formula	system	method	binding energy (positive if they attract) (Bi_Ge(+1) + In_Ge(-1) → Bi_Ge–In_Ge(0)) [eV]
α-Ge	bismuth-indium pair (BiGe–InGe)	DFT-r2SCAN	0.39